ωB97X-D3(BJ) predicts that gaseous Pd(allyl)H⁻ (doublet, anion of: (allyl)hydridopalladium) has a ZPVE of 2.013 eV.

rev-vdW-DF2 predicts that Ru(0001) with adsorbed AlHCl (remark: this method missed its lab check) has an E_form (ref. Al(s), HCl(g)) of -3.21 eV.

r2SCAN meta-GGA gives an O atom (bonded to 1 In and 3 Zn; 3.04 Å from the defect) at an O vacancy holding one H (charge +1; as H on metal; the missing O was bonded to 1 In, 1 Ga and 2 Zn; nearest metals Ga at 1.7 Å, In at 2.2 Å, Zn at 2.9 Å, Zn at 3.0 Å and Zn at 3.0 Å) in amorphous In-Ga-Zn-O (In:Ga:Zn = 3:1:2) (remark: such values missed their lab check; a learned potential made the glass; includes a lasting rearrangement of the glass) a C_Q(¹⁷O) of 4.40 MHz and an asymmetry parameter η of the electric field gradient tensor of 0.23.

r2SCAN+rVV10 gives the reaction Si-C + HF → Si-F + H-C of one molecule with one Si-C bond in a-SiC:H (42 at.% H, Si₄₀C₄₄H₆₀) (at a representative 1.95 Å Si–C bond, with the attacked Si coordinated by 1 H and 3 C, and the leaving C by 4 Si at 108°, 109° and 110° to that bond) (remark: this method missed its lab check on reaction energies; the glass is a bond-switching model) a Gibbs energy of reaction Δ_rG (25 °C, all partial pressures 1 bar) of -0.27 eV, a Gibbs energy of reaction Δ_rG (400 °C, all partial pressures 1 bar) of 0.33 eV and a Gibbs energy of reaction Δ_rG (900 °C, all partial pressures 1 bar) of 1.11 eV.

DD-RSH-CAM predicts that a substitutional Ga impurity at the Zr site in ZrHfO₄ in #65 (remark: this charge state isn't settled) has a d_min(Ga–O), q = +3 of 1.79 Å, a Ga displacement from the ideal lattice site, charge state +3 of 1.34 Å, a d_min(Ga–O), q = -1 of 2.04 Å, a Ga displacement from the ideal lattice site, charge state -1 of 0.01 Å, a d_min(Ga–O), q = -3 of 2.30 Å and a Ga displacement from the ideal lattice site, charge state -3 of 0.00 Å.

HSE06-D3//r2SCAN+rVV10 gives EtSH adsorbed on hydroxylated wurtzite ZnO(0001), with 5.6 bridging OH per nm² (coverage 0.92 per nm², reacted: split into C2H5S (on Zn) and H (on O), 1 S-H bond opened) (remark: not checked against measurements; the slab has an unscreened polarization field; other products may be lower) an energy change on reactive adsorption of the gas-phase molecule (negative if exothermic) of -2.13 eV.

transition-state theory on optB88-vdW//r2SCAN+rVV10 predicts that the reaction Hf(NMe2)4 → C8H23HfN4* + H* (by C-H scission; Hf(NMe2)4 = tetrakis(dimethylamido)hafnium) at a full inhibitor layer of (dimethylamino)dimethyl(octyl)silane (bound by SiMe2(nOct)(NMe2) → SiC12H28N* + ½ H2; 1.3 per nm²) on clean Cu(111) surface (surface cell area 1.48 nm², p = 10 Pa) (remark: not checked against measurements; an unconfirmed saddle; assumes that the H is carried off; the inhibitors move aside, over an unknown barrier; with estimated vibrations) has a log10 of the net turnover frequency in s⁻¹ at 150 °C, neglecting competing reactions of -12.3, a log10 of the net turnover frequency in s⁻¹ at 250 °C, neglecting competing reactions of -10.9 and a log10 of the net turnover frequency in s⁻¹ at 350 °C, neglecting competing reactions of -9.9.

ωB97X-D3(BJ) predicts that gaseous RuCpMe(CO)⁺ (doublet, cation of: carbonyl(cyclopentadienyl)(methyl)ruthenium) has a Hirshfeld spin population on CH₃ of 0.08 and a Hirshfeld N_α − N_β for the carbonyl ligand of 0.04.